First-principles data

With DFT (PBEsol), we obtain for a sheet of TaTiS2Se2 a ΔHf of -1.01 eV atom⁻¹.

Calculations on Au2Bi (space group P63/mmc) with DFT (PBE) yield a ΔHf of 0.10 eV atom⁻¹.

Calculations on Gd3CuSi2 (space group Pnma) with PBE+U yield a ΔHf of -0.63 eV atom⁻¹.

With DFT (PBE), we obtain for SiPdGe (space group P4/nmm) a ΔHf of -0.09 eV atom⁻¹.

Calculations on Pt8Bi2Te (space group P4/mmm) with DFT (PBEsol) yield a ΔHf of -0.03 eV atom⁻¹.

With DFT (PBEsol), we obtain for TeSe (space group P63mc) a ΔHf of 0.35 eV atom⁻¹.

Calculations on Ti3NiSi8 (space group Pm-3m) with DFT (PBEsol) yield a ΔHf of -0.18 eV atom⁻¹.

With DFT (PBE), we obtain for Ca2PbMnO6 (space group I4/m) a ΔHf of -1.94 eV atom⁻¹.

With revPBE, we obtain for Hf2PbSiO8 (space group I-4m2) (remark: doubtful: it includes the strain energy of another functional's geometry) a ΔHf of -2.35 eV atom⁻¹.

Calculations on Ba2SrZr3O9 (space group P-3m1) with MACE-MPA-0 (machine-learned potential) yield a ΔHf of -3.37 eV atom⁻¹.

With rev-vdW-DF2, we obtain for Mo3SnTe8 (space group Pmm2) a ΔHf of -0.11 eV atom⁻¹.

With DFT (PBE), we obtain for Mg5S4Se (space group R3m) a ΔHf of -1.40 eV atom⁻¹.

Calculations on Pb3Zn3STe5 (space group P3m1) with PET-OMat-S+D3(BJ) (machine-learned potential) yield a ΔHf of -0.28 eV atom⁻¹.

Calculations on Zn2GeGa5 (space group P3m1) with optB88-vdW (remark: doubtful: it includes the strain energy of another functional's geometry) yield a ΔHf of 0.11 eV atom⁻¹.

With DFT (r2SCAN), we obtain for PbHgS2 (space group R-3m) (remark: doubtful: it includes the strain energy of another functional's geometry) a ΔHf of -0.34 eV atom⁻¹.

Calculations on LaSc2S4Br (space group P4/mmm) with PET-MAD-S 1.6 (machine-learned potential) yield a ΔHf of -2.16 eV atom⁻¹.